rhombohedral Na<sub>2</sub>InPuBr<sub>6</sub> [R3, rhombohedral] was studied in r2SCAN+U, where its cell volume per atom equals 34.1 Å^3/atom.
monoclinic NiCu<sub>4</sub>Ga [C2/m, monoclinic] was studied in DFT-r2SCAN, where its interband contribution to ε<sub>2</sub> at 3 eV equals 8.4 and its interband contribution to ε<sub>2</sub> at 5 eV equals 8.0.